{"compound": "TiSn₃O₈", "space_group": "P2/c", "method": "G0W0@r²SCAN", "theoretical minimum direct gap minus fundamental gap from G0W0, excluding exciton binding [eV]": 0.00}
{"compound": "Al2Ge5O13", "space_group": "P-1", "method": "G0W0@r²SCAN", "theoretical minimum direct gap minus fundamental gap from G0W0, excluding exciton binding [eV]": 0.00}